Simulation summary

RPBE gives Ti on Mo at the coincident-site interface of tetragonal MoSi<sub>2</sub> (110) and bcc Ta (110) (one solute per 1.06 nm² of interface, lattice-matched at 3:7 surface cells with a 24.7° twist, mismatch strain of 1.4% and -3.1% taken up by Ta) (remark: not checked against measurements; an idealized interface, with no sites tried inside the Ta) an E<sub>seg</sub> at the most stable segregation site, relative to a substitutional site in bulk MoSi<sub>2</sub> (negative if bound) of -0.27 eV.